Calculated properties

Formula & System & Theory & Remark & Result \\
\hline
Br-Si(111) surface with each top Si atom singly terminated & etch step (*Si)3SiBr + H2O(g) + H2O(g) → (*Si)3Si(OH) + HBr(g) + H2O(g) (H2O replacing Br, with a second H2O as the proton's relay), 1.15 nm² cell & HSE06-D3(BJ)//r2SCAN+rVV10 with a ωB97M-V cluster correction & not checked against measurements & coadsorption energy E_coads of both reactant molecules (negative = bound) -0.46 eV; ΣE(isolated products) − ΣE(isolated reactants) 0.18 eV; reaction energy ΔE_r (free reactants to adsorbed products, desorption excluded) -0.46 eV; ΔE for desorbing both volatile reaction products 0.64 eV \\
hydroxylated α-cristobalite SiO2(101) with 4.9 single silanols per nm² & etch step (*O)SiF3 + HF(g) + HF(g) → *OH + HF(g) + SiF4(g) (HF breaking the last Si-O back bond, with a second HF as the proton's relay; once the site has reacted with 2 HF), 1.63 nm² cell & ωB97M-V//r2SCAN+rVV10 & not checked against measurements & coadsorption energy of the two molecules before reaction (negative = bound) -1.16 eV; energy change of reaction, separated reactants to products after desorption -0.07 eV; ΔE_rxn (separated reactants → separated products, most favourable site found) -0.13 eV; energy of the adsorbed products relative to the separated reactants, before desorption -0.89 eV; energy change on desorption of both gaseous products 0.82 eV \\
amorphous Si2N2O with 1.7 NH2, 3.4 OH and 3.4 NH per nm² & etch step (*NH)2(*O)SiF + HF(g) + HF(g) → (*NH)(*O)SiF2 + *NH2 + HF(g) (HF breaking the Si-N back bond, with a second HF as the proton's relay), at the Si that starts bonded to F at 1.59, O at 1.64, N at 1.69 and N at 1.71 Å, whose 1.71 Å bond breaks, 1.18 nm² cell & rev-vdW-DF2//r2SCAN+rVV10 & not checked against measurements; a proton is already shared or passed in the adsorbed state; one patch of a glass that a learned potential made; one site of one small amorphous model; the surface is metastable, as it has a lower form & coadsorption energy E_coads of both reactant molecules (negative = bound) -1.64 eV \\
NH2/NH-terminated β-Si3N4(0001) (6.0 NH2/nm², 6.0 NH/nm²) & etch step (*N)2(*NH)Si(CH3) + HF(g) + H2O(g) → (*N)2SiF(CH3)···*NH2 + H2O(g) (HF adding across the Si-N back bond (to *NH), with H2O as the proton's relay), 1.50 nm² cell & HSE06-D3(BJ)//r2SCAN+rVV10 with a ωB97M-V cluster correction & not checked against measurements; a proton is already shared or passed in the adsorbed state & coadsorption energy E_coads of both reactant molecules (negative = bound) -1.20 eV \\
Si0.5Ge0.5(100) surface with OH on the Si atom and H on the Ge atom of every dimer, on alternating sides of the dimer row & etch step (*Ge)2(*GeH)Si(OH) + H2O(g) + H2O(g) → (*Ge)2Si(OH)2 + *GeH2 + H2O(g) (H2O breaking the Si-Ge dimer bond, with a second H2O as the proton's relay), at the Si that starts bonded to O at 1.66, Ge at 2.39, Ge at 2.39 and Ge at 2.46 Å, whose 2.46 Å bond breaks, 1.22 nm² cell & rev-vdW-DF2//r2SCAN+rVV10 & not checked against measurements; one random arrangement of the alloy & coadsorption energy E_coads of both reactant molecules (negative = bound) -1.28 eV; ΣE(isolated products) − ΣE(isolated reactants) -0.85 eV; reaction energy ΔE at the most favourable site found (isolated reactants to isolated products) -0.91 eV; reaction energy ΔE_r (free reactants to adsorbed products, desorption excluded) -1.13 eV; desorption energy E_des of the volatile product 0.28 eV \\
Ge(100)-(2×1), with one SH and one H on each dimer, and every SH on the same side of the row & etch step (*Ge)2(*GeH)Ge(SH) + H2O(g) + H2O(g) → (*Ge)(*GeH)Ge(OH)(SH) + *GeH + H2O(g) (H2O breaking the Ge-Ge back bond, with a second H2O as the proton's relay), at a site where one Ge atom starts bonded to S at 2.26, Ge at 2.45, Ge at 2.46, Ge at 2.50 Å, 1.28 nm² cell & rev-vdW-DF2//r2SCAN+rVV10 & not checked against measurements & coadsorption energy of the two molecules before reaction (negative = bound) -0.89 eV; energy change of reaction, separated reactants to products after desorption 0.71 eV; ΔE_rxn (separated reactants → separated products, most favourable site found) 0.56 eV; energy of the adsorbed products relative to the separated reactants, before desorption 0.23 eV \\